Calculated properties

HgMgSnSe2S2 [C2] by DFT-LDA (remark: doubtful: it includes the strain energy of another functional's geometry) => formation energy -0.60 eV/atom
MgO [Pm3̄n] by GW (G0W0@PBE) => calculated E_g (direct) 5.426 eV [measured: MgO (Fm-3m): band gap 7.7 eV (approximate)]
Cu₂V₃NbO₈ [R3̄m] by r2SCAN meta-GGA => calculated E_CBM − E_VBM over the mesh k-points only (may exceed the true E_g, taken as 0 if below 0.1 eV) 0.22 eV
In2PAs [P-4m2] by HSEsol => calculated E_g (direct) 0.538 eV
face-centered cubic Be by PET-OMAD-S (machine-learned potential) => bulk elastic modulus 134 GPa [measured: Be (hcp, P63/mmc): bulk modulus 110 GPa]
Hf3SiO8 [P2/m], at 12 GPa by DFT (PBEsol) => calculated bandgap energy 3.19 eV
HgCdSTe [R3m] by r2SCAN meta-GGA => ρ 6.464 g cm⁻³, mean NN distance 2.638 Å, lattice constant a 4.408 Å, unit-cell parameter c 21.65 Å, avg. NN distance at the Cd site (4 neighbors) 2.685 Å
Ga₃BP₃Sb [Pmm2] by DFT-LDA => formation energy -0.14 eV/atom